First-principles data

Ba3RaPd2O6 (C2) was studied in DFT-LDA (remark: doubtful: it includes the strain energy of another functional's geometry), where its excess enthalpy over a mechanical mixture of Immm Ra2PdO3 and Immm Ba2PdO3 equals 2.830 meV/atom.
Within HSE06 hybrid DFT, Ba2SeH2 (P-3m1) (at 2 GPa) is found to have a calculated band gap Eg of 2.89 eV.
rhombohedral perovskite KNbO3 (+1% biaxial strain in the (11-20) plane) was studied in r²SCAN+D3(BJ), where its strain energy Es equals 2.021 meV/atom and its mean in-plane stress (negative in compression) equals 2.472 GPa.
tungstenite (WS2) (P6_3/mmc) (+0.75% uniaxial strain along [11-20]) was studied in rev-vdW-DF2, where its strain energy Es equals 0.664 meV/atom and its σ (uniaxial, tension positive) equals 1.677 GPa.